Computed values

At the r²SCAN+rVV10 level, amorphous Ge$_{0.25}$Sb$_{0.17}$Te$_{0.14}$Se$_{0.44}$ (remark: a learned potential made the glass) shows an electronic dielectric constant of 10.7 and a static dielectric constant of 22.8.
According to r²SCAN+rVV10, amorphous PbO–Bi$_{2}$O$_{3}$–SiO$_{2}$ (27.4 mol% PbO, 3.9 mol% Bi$_{2}$O$_{3}$, 68.7 mol% SiO$_{2}$) (remark: a learned potential made the glass) has an electronic dielectric constant of 2.95 and a static dielectric constant of 9.54.
According to r²SCAN+rVV10, amorphous Si73Al27 oxynitride with 58% N (remark: a learned potential made the glass) has an electronic dielectric constant of 3.41 and a static dielectric constant of 7.55.
According to r²SCAN+rVV10, amorphous Zn$_{0.38}$Sn$_{0.37}$In$_{0.25}$O$_{1.5}$ (remark: a learned potential made the glass) has an electronic dielectric constant of 4.34 and a static dielectric constant of 16.1.
At the r²SCAN+rVV10 level, amorphous Ge49S51 (remark: a learned potential made the glass) shows an electronic dielectric constant of 10.1 and a static dielectric constant of 23.2.
According to r²SCAN+rVV10, amorphous Zn$_{0.65}$In$_{0.25}$Ga$_{0.1}$O$_{1.18}$ (remark: a learned potential made the glass) has an electronic dielectric constant of 4.32 and a static dielectric constant of 13.1.
According to r²SCAN+rVV10, amorphous Ge$_{0.24}$As$_{0.3}$Te$_{0.26}$S$_{0.2}$ (remark: a learned potential made the glass) has an electronic dielectric constant of 11.8 and a static dielectric constant of 18.2.
According to r²SCAN+rVV10, amorphous Sn$_{0.57}$Si$_{0.29}$W$_{0.14}$O$_{2.14}$ (remark: a learned potential made the glass) has an electronic dielectric constant of 3.40 and a static dielectric constant of 9.71.
At the r²SCAN+rVV10 level, amorphous In$_{0.17}$As$_{0.48}$Se$_{0.35}$ (remark: a learned potential made the glass) shows an electronic dielectric constant of 11.2 and a static dielectric constant of 19.1.
At the r²SCAN+rVV10 level, amorphous Si-H-C-N (27 at.% H, 14 at.% C and 13 at.% N, balance Si, density 2.032 g/cm³) (remark: a learned potential made the glass) shows an electronic dielectric constant of 5.97 and a static dielectric constant of 9.03.
According to r²SCAN+rVV10, amorphous Zr$_{0.64}$Lu$_{0.18}$La$_{0.13}$Hf$_{0.05}$O$_{1.845}$ (remark: a learned potential made the glass) has an electronic dielectric constant of 4.42 and a static dielectric constant of 21.9.
At the r²SCAN+rVV10 level, amorphous Ge$_{0.18}$As$_{0.41}$Te$_{0.41}$ (remark: a learned potential made the glass) shows an electronic dielectric constant of 15.5 and a static dielectric constant of 21.9.
At the r²SCAN+rVV10 level, amorphous silicon boron oxynitride (B/(Si+B) = 0.05, N/(N+O) = 0.05) (remark: a learned potential made the glass; the cells have voids) shows an electronic dielectric constant of 2.22 and a static dielectric constant of 3.92.
According to r²SCAN+rVV10, amorphous Si$_{0.6}$La$_{0.4}$O$_{1.8}$ (remark: a learned potential made the glass) has an electronic dielectric constant of 3.07 and a static dielectric constant of 13.0.
At the r²SCAN+rVV10 level, amorphous SiH (atomic ratio Si:H = 50:50, density 2.073 g/cm³) (remark: a learned potential made the glass) shows an electronic dielectric constant of 9.64 and a static dielectric constant of 12.0.
According to r²SCAN+rVV10, amorphous Al$_{0.82}$Si$_{0.18}$O$_{1.59}$ (remark: a learned potential made the glass) has an electronic dielectric constant of 2.71 and a static dielectric constant of 8.25.
At the r²SCAN+rVV10 level, amorphous silicon boron oxynitride (B/(Si+B) = 0.2, N/(N+O) = 0.3) (remark: a learned potential made the glass) shows an electronic dielectric constant of 2.63 and a static dielectric constant of 4.94.
At the r²SCAN+rVV10 level, amorphous Al$_{0.78}$Y$_{0.22}$O$_{1.5}$ (remark: a learned potential made the glass) shows an electronic dielectric constant of 3.01 and a static dielectric constant of 10.2.
According to r²SCAN+rVV10, amorphous In62Hf30Sn8 oxide (remark: a learned potential made the glass) has an electronic dielectric constant of 4.34 and a static dielectric constant of 16.2.
According to r²SCAN+rVV10, amorphous hafnium oxynitride (N/(N+O) = 0.46) (remark: a learned potential made the glass) has an electronic dielectric constant of 5.71 and a static dielectric constant of 23.2.
At the r²SCAN+rVV10 level, amorphous Ti50Si24La13Nb13 oxide (remark: a learned potential made the glass) shows an electronic dielectric constant of 4.32 and a static dielectric constant of 21.1.
According to r²SCAN+rVV10, amorphous La50Hf20Y16Ta14 oxide (remark: a learned potential made the glass) has an electronic dielectric constant of 4.22 and a static dielectric constant of 25.1.
According to r²SCAN+rVV10, amorphous Ta$_{0.73}$Hf$_{0.19}$Nb$_{0.08}$O$_{2.405}$ (remark: a learned potential made the glass) has an electronic dielectric constant of 4.38 and a static dielectric constant of 19.5.
According to r²SCAN+rVV10, amorphous silicon calcium oxynitride (Ca/(Si+Ca) = 0.31, N/(N+O) = 0.52) (remark: a learned potential made the glass) has an electronic dielectric constant of 3.32 and a static dielectric constant of 9.93.